{"formula": "HfZrTi2Te8", "sg": "C2/m", "xc": "r²SCAN+D3(BJ)", "mixing enthalpy with respect to P2/m ZrTiTe4 and P2/m HfTiTe4 [meV per atom]": 0.122}
{"formula": "VPt2Se4Te2", "sg": "C2/m", "case": "Bi substituting for Te, 1 in 6", "xc": "r²SCAN+D3(BJ)", "length of lattice vector a [Å]": 6.539, "b lattice parameter [Å]": 11.24, "c [Å]": 5.532, "⟨dNN⟩ (dopant site, 3-fold coordination) [Å]": 2.810, "relative change in volume per atom [%]": -0.118}